DFT results

According to r2SCAN + T-matrix and Boltzmann transport, a Co substitutional on C (Co(C)) in zinc-blende SiC (charge +2, 1 unpaired electron, Co relaxed off the site, like an interstitial beside a vacancy, no free-carrier scattering, 1e20 defects/cm³, 300 K, relaxation-time approximation) (remark: this method missed its lab check on dopants that give free carriers; the defect's scattering is probably a little low; leaves out scattering by the defect's spin or reorientation; may not be converged in the phonon mesh; rough, as a distortion around the defect is nearly unstable) has a phonon frequency at 50% cumulative lattice thermal conductivity of 1.9 THz and a phonon mean free path ℓ at which the normalised accumulated κ is 50% of 900 nm.